Simulation summary

We ran r2SCAN+rVV10 on one O2 molecule on free-standing pristine monolayer InSe (remark: r2SCAN+rVV10 missed its lab check on the few such cases measured; bonds of the sheet break open; one such state, which may not be the lowest) and found that its relative energy of the dissociated chemisorbed state (free-gas reference) is -3.68 eV.
We ran r2SCAN+rVV10 on one HF molecule on free-standing graphene with a divacancy whose 4 rim atoms are replaced by N (remark: r2SCAN+rVV10 missed its lab check on the few such cases measured) and found that its energy at the top of the permeation barrier, measured from the gas-phase level is 3.10 eV, its physisorption energy (negative if bound) is -0.700 eV and its activation barrier E_a for the physisorbed species to penetrate the sheet is 3.80 eV.
When one O2 molecule on free-standing monolayer 1H-MoS2 with one Mo vacancy is calculated with HSE06-D3(BJ) on r2SCAN+rVV10 geometries (remark: r2SCAN+rVV10 missed its lab check on the few such cases measured; one such state, which may not be the lowest), the relative energy of the dissociated chemisorbed state (free-gas reference) is -1.34 eV.
We ran rev-vdW-DF2 on r2SCAN+rVV10 geometries on one H2S molecule on suspended single-layer hexagonal BN with a 10-atom vacancy of two fused hexagonal rings, each of the 8 rim atoms bearing one H (the two faces of the relaxed defect are inequivalent, one labelled upper) (remark: r2SCAN+rVV10 missed its lab check on the few such cases measured; partly strain, at r2SCAN+rVV10's lattice constant) and found that its energy at the top of the permeation barrier, measured from the gas-phase level is 0.188 eV and its activation energy E_a for passing through the sheet, starting from the upper-side physisorption well is 0.44 eV.